Simulation summary

compound & case & method & result \\
\hline
gaseous NbBr3 & name: niobium tribromide & ωB97M-V//ωB97X-D3(BJ) & Nb 4d AO contribution to the ionized MO (vertical ionization) 72 %; Br 4p AO contribution to the ionized MO (vertical ionization) 24 %; fraction of the vertically ionized orbital outside the occupied free-atom shells 4 %; root-mean-square radius of the orbital emptied on vertical ionisation 1.6 angstrom \\
gaseous NbCl3 & name: niobium trichloride & ωB97M-V//ωB97X-D3(BJ) & Nb 4d AO contribution to the ionized MO (vertical ionization) 74 %; Cl 3p AO contribution to the ionized MO (vertical ionization) 21 %; fraction of the vertically ionized orbital outside the occupied free-atom shells 5 %; root-mean-square radius of the orbital emptied on vertical ionisation 1.5 angstrom \\
gaseous NbMe2 & name: dimethylniobium & ωB97M-V//ωB97X-D3(BJ) & Nb 4d AO contribution to the ionized MO (vertical ionization) 63 %; Nb 5s AO contribution to the ionized MO (vertical ionization) 28 %; root-mean-square radius of the orbital emptied on vertical ionisation 1.6 angstrom \\
gaseous NbI2 & name: niobium diiodide & ωB97M-V//ωB97X-D3(BJ) & Nb 4d AO contribution to the ionized MO (vertical ionization) 55 %; Nb 5s AO contribution to the ionized MO (vertical ionization) 34 %; I 5p AO contribution to the ionized MO (vertical ionization) 6 %; root-mean-square radius of the orbital emptied on vertical ionisation 1.6 angstrom \\